gaseous Pd(PF3)⁺, doublet, cation of: (trifluorophosphine)palladium by ωB97X-D3(BJ) => net atomic charge of palladium in the Hirshfeld scheme 0.70 e, PF3 Hirshfeld charge 0.30 e, unpaired spin population on palladium from Hirshfeld analysis 0.85, Hirshfeld spin population on the trifluorophosphine ligand 0.15
gaseous Pd(OH), name: hydroxopalladium by ωB97X-D3(BJ) => net atomic charge of palladium in the Hirshfeld scheme 0.41 e, net Hirshfeld charge of the hydroxide ligand -0.41 e, unpaired spin population on palladium from Hirshfeld analysis 0.84, Hirshfeld spin population on the hydroxo ligand 0.16
gaseous PdI⁻, singlet, anion of: palladium monoiodide by ωB97X-D3(BJ) => net atomic charge of palladium in the Hirshfeld scheme -0.21 e, net atomic charge of iodine in the Hirshfeld scheme -0.79 e
gaseous PdH2, name: palladium dihydride by ωB97X-D3(BJ) (remark: a species has a lower, rearranged form) => net atomic charge of palladium in the Hirshfeld scheme 0.35 e, Hirshfeld atomic charge of each H -0.18 e, unpaired spin population on palladium from Hirshfeld analysis 1.37, Hirshfeld spin on each H 0.31
gaseous Pd(allyl), name: (allyl)palladium by ωB97X-D3(BJ) => net atomic charge of palladium in the Hirshfeld scheme 0.35 e, total Hirshfeld charge of the allyl fragment -0.35 e, unpaired spin population on palladium from Hirshfeld analysis 0.47, Hirshfeld spin population on the allyl ligand 0.53
gaseous Pd(PMe3), name: (trimethylphosphine)palladium by ωB97X-D3(BJ) => net atomic charge of palladium in the Hirshfeld scheme 0.00 e, Hirshfeld charge on the trimethylphosphine ligand 0.00 e
gaseous PdOBr⁺, triplet, cation of: bromooxopalladium by ωB97X-D3(BJ) (remark: a ground state's spin is unsure) => net atomic charge of palladium in the Hirshfeld scheme 0.78 e, net atomic charge of oxygen in the Hirshfeld scheme -0.02 e, net atomic charge of bromine in the Hirshfeld scheme 0.24 e, unpaired spin population on palladium from Hirshfeld analysis 1.31, unpaired spin population on oxygen from Hirshfeld analysis 1.58, unpaired spin population on bromine from Hirshfeld analysis -0.89
gaseous PdH, name: palladium monohydride by ωB97X-D3(BJ) => net atomic charge of palladium in the Hirshfeld scheme 0.19 e, net atomic charge of hydrogen in the Hirshfeld scheme -0.19 e, unpaired spin population on palladium from Hirshfeld analysis 0.85, unpaired spin population on hydrogen from Hirshfeld analysis 0.15